Be replacing Al (BeAl) in AlN (q = -1) was studied in HSE06, where its nearest-neighbor Be–N distance equals 1.82 angstrom, its Be–N stretching force constant for the nearest N atom equals 1.2 eV/Å², its Be–N distance (2nd to 4th nearest N atoms) equals 1.84 angstrom and its Be–N stretching force constant for the 2nd to 4th nearest N atoms equals 0.7 eV/Å².